Calculated properties

## Ir(111) (clean surface), surface Ir atom (bonded to 9 Ir, and to Cl of the adsorbate; level with the adsorbate-free surface's top heavy atom; one of 4 alike) beside reacted GaCl3 (split into Cl2Ga (on Ir) and Cl (on Ir)), adsorbed at a surface density of 0.98 × 10¹⁴ per cm²
r2SCAN+rVV10 results
remark: other products may be lower
smallest bonded Ir–Ir distance: 2.63 Å
maximum bond distance r_max(Ir–Ir): 2.80 Å
r(Ir_surf–Cl_ads): 2.49 Å